DFT results

DFT-PBE gives the neutral Ti vacancy in TiSe (titanium(II) selenide) [Pnma, #62] (cell size N_atoms = 32) a density of electronic states g(E) within roughly 0.4 eV on either side of the Fermi level of 0.727 states/eV per atom.
DFT-PBE predicts that monoclinic barium bismuth oxide [C2/m, #12] has a density of electronic states g(E) within roughly 0.4 eV on either side of the Fermi level of 0.077 states/eV per atom.
DFT (r2SCAN) gives Ti2SiGe [Pm, #6] a density of electronic states g(E) within roughly 0.4 eV on either side of the Fermi level of 0.518 states/eV per atom.
DFT-PBE predicts that the neutral S vacancy (site 4 of 4) in VW2NbS8 [Pmm2, #25] (cell size N_atoms = 24) has a density of electronic states g(E) within roughly 0.4 eV on either side of the Fermi level of 0.232 states/eV per atom and a max. atomic spin moment m_s of 0.000 μ_B.
optB88-vdW gives Hf3Co2Si3 [Cmcm, #63] a density of electronic states g(E) within roughly 0.4 eV on either side of the Fermi level of 0.718 states/eV per atom.
DFT-PBE gives Ga at the Si position in Ta2SiGe [Imm2, #44] (site fraction 1/8) a density of electronic states g(E) within roughly 0.4 eV on either side of the Fermi level of 0.398 states/eV per atom.
DFT-PBEsol predicts that the neutral Sb vacancy in InGa2SbBi2 [P3m1, #156] (cell size N_atoms = 24) has a density of electronic states g(E) within roughly 0.4 eV on either side of the Fermi level of 0.312 states/eV per atom.
LAK predicts that the neutral Nb vacancy (site 2 of 2) in Ti4Nb3Al9 [P4/mmm, #123] (cell size N_atoms = 32) has a density of electronic states g(E) within roughly 0.4 eV on either side of the Fermi level of 0.572 states/eV per atom.
DFT-PBE gives In at the Ta position (site 1 of 4) in TaSiC2 [P3m1, #156] (site fraction 1/12) (remark: doubtful: the average over energy may be far from the value at the Fermi level itself, and can even change the other way) a density of electronic states g(E) within roughly 0.4 eV on either side of the Fermi level of 0.202 states/eV per atom.
optB88-vdW predicts that the neutral S vacancy (next to 2 Mo and 1 Nb) in NbWMo2S8 [Pmm2, #25] (cell size N_atoms = 24) has a density of electronic states g(E) within roughly 0.4 eV on either side of the Fermi level of 0.240 states/eV per atom.
DFT-PBEsol gives Ni4Al3In [Im-3m, #229] a density of electronic states g(E) within roughly 0.4 eV on either side of the Fermi level of 0.459 states/eV per atom.
AM05 gives Zr2TaC2N [I4/mmm] a density of electronic states g(E) within roughly 0.4 eV on either side of the Fermi level of 0.289 states/eV per atom.
DFT-PBEsol gives O substituting for N (site 1 of 3) in Hf2Nb2CN3 [Pm] (under -0.75% of biaxial strain in the (001) plane ({0001} on the underlying hexagonal axes), 16.7% O) a density of electronic states g(E) within roughly 0.4 eV on either side of the Fermi level of 0.284 states/eV per atom.
DFT-PBEsol gives a neutral Ni-on-Co antisite in CoNi [R-3m, #166] (cell size N_atoms = 32) a density of electronic states g(E) within roughly 0.4 eV on either side of the Fermi level of 1.163 states/eV per atom, a spin polarisation near the Fermi level of -68.38 %, a total spin moment per cell of 35.61 μ_B and a max. atomic spin moment m_s of 1.711 μ_B.
optB86b-vdW gives Hf4Se5Te3 [Cm, #8] a density of electronic states g(E) within roughly 0.4 eV on either side of the Fermi level of 0.203 states/eV per atom.
r²SCAN+rVV10 predicts that TiSnTe4 [P3m1] has a density of electronic states g(E) within roughly 0.4 eV on either side of the Fermi level of 0.511 states/eV per atom.